At the r2SCAN meta-GGA level, TiMoC2 (P6_3/mmc, no. 194) shows a shear modulus of 220 GPa and a Young's modulus of 535 GPa.

According to r²SCAN+rVV10, Ba2BeSiO2N2 (C2, no. 5) has a shear modulus of 39 GPa and a Young's modulus of 104 GPa.